DFT results

At the r²SCAN level, monoclinic Sn8Au2Pt [C2/m] shows an electronic density of states N(EF) with SO coupling of 0.39 per eV per atom.